Simulation summary

r2SCAN gives Y3Ni2Rh7 (R-3m, No. 166) a Fermi-level density of states of 0.75 per eV per atom.
r2SCAN predicts that ScMnFeB2 (I-4m2, No. 119) has a Fermi-level density of states of 0.39 per eV per atom.
r2SCAN predicts that Ta4Nb3 (R-3m) has a Fermi-level density of states of 1.24 per eV per atom.
r2SCAN+rVV10 predicts that Y6AgSe4 (Cmcm, No. 63) has a Fermi-level density of states of 0.55 per eV per atom.
r2SCAN+rVV10 predicts that AuBi2 (P-3m1, No. 164) has a Fermi-level density of states of 0.46 per eV per atom.
r2SCAN predicts that VFe2Ir (P4/mmm) has a Fermi-level density of states of 0.67 per eV per atom.
r2SCAN predicts that Zr2Cu2In (P4_2/mnm, No. 136) has a Fermi-level density of states of 0.41 per eV per atom.
r2SCAN predicts that Y3Ru2Si3 (Cmcm) has a Fermi-level density of states of 0.38 per eV per atom.
r2SCAN predicts that Pt3Sb (I4/mmm, No. 139) has a Fermi-level density of states of 0.13 per eV per atom.
r2SCAN gives PaNi2H6 (P6/mmm) a Fermi-level density of states of 0.22 per eV per atom.
r2SCAN gives W2Cr3Fe (R-3m, No. 166) a Fermi-level density of states of 0.92 per eV per atom.
r2SCAN gives LaHfIr2Al (I-4m2, No. 119) a Fermi-level density of states of 0.65 per eV per atom.
r2SCAN gives Mg14CrSn (Amm2, No. 38) a Fermi-level density of states of 0.39 per eV per atom.
r2SCAN predicts that Au8In2Ge (Immm, No. 71) has a Fermi-level density of states of 0.33 per eV per atom.
r2SCAN gives BiP5 (P21/m) a Fermi-level density of states of 0.032 per eV per atom.
r2SCAN predicts that Ba2PdPt3Zn4 (P-4m2, No. 115) has a Fermi-level density of states of 0.26 per eV per atom.